Computed values

crystal, space group, functional, result
Na₂CoCl₂F₂, C2/m, r2SCAN+U, site moments (Co) 2.56 μB; site moments (Cl) 0.06 μB; site moments (F) 0.04 μB
Pb₂PaCl₈, C2/m, r2SCAN+rVV10, site moments (Pa) 0.92 μB
MoCoSi, Pnma, r²SCAN, site moments (Mo) 0.26 μB; site moments (Co) 0.66 μB
Fe₄Pd₇Pt, P-1, r²SCAN, site moments (Pt) 0.33 μB
CsCrGe2Br8, P-3, r2SCAN+U+rVV10, site moments (Cr) 2.89 μB
Li₂CrUS₄, P2/m, r²SCAN, site moments (Cr) 3.38 μB; site moments (U) 2.04 μB
Fe₃Rh₂, R-3m, r²SCAN, site moments (Rh) 1.09 μB
Ag3UI2Cl6, C2/m, r2SCAN+U, site moments (U) 1.16 μB
La3CoO7, Cmcm, r2SCAN+U, site moments (Co) 1.83 μB
Rb2PuO5, P4/mmm, r²SCAN, site moments (Pu) 1.08 μB
Tl₂Mn₂CrS₆, C2/m, r²SCAN, site moments (Mn) 3.50 μB; site moments (Cr) 2.76 μB
Y4Mg3Fe, P4/mmm, r²SCAN, site moments (Fe) 2.98 μB
TiW, Fd-3m, r²SCAN, site moments (Ti) 0.66 μB
TaFeNiRu, Pmmm, r²SCAN, site moments (Ta) -0.26 μB; site moments (Fe) 2.66 μB; site moments (Ni) 0.19 μB; site moments (Ru) 0.32 μB
SrUP2S8, P42/mbc, r2SCAN+rVV10, site moments (U) 1.93 μB
TlGdW₂O₈, P-3m1, r²SCAN, site moments (Gd) 6.86 μB